formula	space group	case	theory	remark	result
orthorhombic BaZn2AlGe	#44	-	LDA	-	DOS near EF (about ±0.2 eV) 0.294 states/eV per atom
cubic Ti2TaCd	#225	-	rVV10	-	DOS near EF (about ±0.2 eV) 1.261 states/eV per atom; average Fermi velocity 2.503 10⁵ m/s
tetragonal HfIr2Ga	#139	-0.8% biaxial strain in the (001) plane	HSE03+SOC	-	DOS near EF (about ±0.2 eV) 0.203 states/eV per atom; average Fermi velocity 9.522 10⁵ m/s; energy relative to the unstrained structure 2.080 meV per atom; mean in-plane stress σ∥ (positive = tensile) -2.756 GPa
NiNbP2	P63/mmc	on the lattice of NiMoP2	PBEsol	-	DOS near EF (about ±0.2 eV) 0.389 states/eV per atom
tetragonal Zr2VAuN	#123	-	HSE06	-	DOS near EF (about ±0.2 eV) 0.437 states/eV per atom
orthorhombic WRh2Cu	#47	-	optB88-vdW	-	DOS near EF (about ±0.2 eV) 0.553 states/eV per atom; average Fermi velocity 5.741 10⁵ m/s
Zr2Ir3In2	R-3m	-	vdW-DF-C09	-	DOS near EF (about ±0.2 eV) 0.331 states/eV per atom
trigonal LaZrNi2Ge2	#164	-	optPBE-vdW	-	DOS near EF (about ±0.2 eV) 0.618 states/eV per atom
hexagonal Ta4GaGeC2	#187	-	SOGGA	-	DOS near EF (about ±0.2 eV) 0.376 states/eV per atom
BaSr3Pd	Pm-3m	-	SCAN+rVV10	-	DOS near EF (about ±0.2 eV) 0.784 states/eV per atom
CrFe2Pd2	I4/mmm	at 3 GPa	PBEsol+SOC	doubtful: the result may owe much to the strain of another method's geometry	DOS near EF (about ±0.2 eV) 1.049 states/eV per atom; maximum site-projected spin moment 2.496 μ_B
orthorhombic PtSbTe	#31	-	BLYP	-	DOS near EF (about ±0.2 eV) 0.534 states/eV per atom
PdCoO2 delafossite	-	+2.4% shear strain between [11-20] and [0001]	HSE06	-	DOS near EF (about ±0.2 eV) 0.078 states/eV per atom
tetragonal BaAuIn2Ge	#107	-	OFR2	-	DOS near EF (about ±0.2 eV) 0.323 states/eV per atom
tetragonal Cd4PbS5	#139	-	MS1	-	DOS near EF (about ±0.2 eV) 0.056 states/eV per atom
orthorhombic MgRuGa	#63	-	LDA	-	DOS near EF (about ±0.2 eV) 0.455 states/eV per atom
tetragonal LaAg2GeSi	#107	+1.2% biaxial strain in the (001) plane	LDA	-	DOS near EF (about ±0.2 eV) 0.280 states/eV per atom
tetragonal MgYScPd2	#119	-	HSE06	-	DOS near EF (about ±0.2 eV) 0.589 states/eV per atom
hexagonal MgHf4InN2	#187	-	LDA	-	DOS near EF (about ±0.2 eV) 0.415 states/eV per atom
tetragonal Y3ScPt4	#123	-	vdW-DF-cx	doubtful	DOS near EF (about ±0.2 eV) 0.511 states/eV per atom
monoclinic ordered CdS0.5Se0.25Te0.25	#12	-	r²SCAN+SOC	-	DOS near EF (about ±0.2 eV) 0.115 states/eV per atom
cubic Sc6Sn2N	#225	-	PBEsol	-	DOS near EF (about ±0.2 eV) 1.049 states/eV per atom; shear modulus (VRH average) 44.35 GPa; Young's modulus (Voigt–Reuss–Hill average) 113.8 GPa; second-order elastic constant C11 126.0 GPa; second-order elastic constant C12 67.74 GPa; second-order elastic constant C44 58.82 GPa
rhombohedral Au2CuSb2Sn	#160	-	PBEsol	-	DOS near EF (about ±0.2 eV) 0.343 states/eV per atom
trigonal TaV3Ge2C2	#156	-	PBEsol	-	DOS near EF (about ±0.2 eV) 0.560 states/eV per atom; shear modulus (VRH average) 109.1 GPa; Young's modulus (Voigt–Reuss–Hill average) 277.7 GPa; second-order elastic constant C11 315.2 GPa; second-order elastic constant C12 131.9 GPa; second-order elastic constant C13 159.4 GPa
cubic CoCuAl2	#225	on the lattice of IrCuAl2	PBEsol	-	DOS near EF (about ±0.2 eV) 0.581 states/eV per atom; average Fermi velocity 5.096 10⁵ m/s; maximum site-projected spin moment 0.000 μ_B; directionally averaged bare plasma frequency 5.875 eV; ρ0λ averaged over transport directions 8.269 10⁻¹⁶ Ω m²
Ca2ScSe3	Immm	-	MS-PBEl	-	DOS near EF (about ±0.2 eV) 0.411 states/eV per atom
tetragonal Co2PdPt5	#139	-1.2% uniaxial strain along [001]	MS0	doubtful: the run may have ended in a false, metastable or unconverged electronic or spin state	DOS near EF (about ±0.2 eV) 1.145 states/eV per atom; spin polarisation near the Fermi level -29.16 %; maximum site-projected spin moment 2.129 μ_B
rhombohedral Mg2AuZn3	#166	-	BLYP	-	DOS near EF (about ±0.2 eV) 0.278 states/eV per atom
tetragonal Pd2Cu2InSn	#107	-0.8% biaxial strain in the (110) plane	vdW-DF3-opt2	-	DOS near EF (about ±0.2 eV) 0.416 states/eV per atom
cubic MoZn3	#221	-	AM05	-	DOS near EF (about ±0.2 eV) 0.255 states/eV per atom; average Fermi velocity 5.164 10⁵ m/s
tetragonal TaAu	#129	+2.4% uniaxial strain along [100], other dimensions held	AM05	-	DOS near EF (about ±0.2 eV) 0.773 states/eV per atom; average Fermi velocity 5.081 10⁵ m/s
tetragonal BaNi2P2	#139	at 3 GPa	optPBE-vdW	-	DOS near EF (about ±0.2 eV) 0.746 states/eV per atom